| formula | space group | theory | compression modulus [GPa] |
|---|---|---|---|
| Li2NiSn | F-43m, no. 216 | r2SCAN+rVV10 | 72 |